Calculated properties

- HfAu5 (Cmmm, orthorhombic), (010) facet, 18.1 Å thick: DFT-LDA (remark: doubtful: it includes the strain energy of another functional's geometry) surface energy γ 1.3 J m⁻²